HSEsol predicts that Hg2SO3F4 (P21/c) has a mean atomic volume of 14.5 Å^3/atom.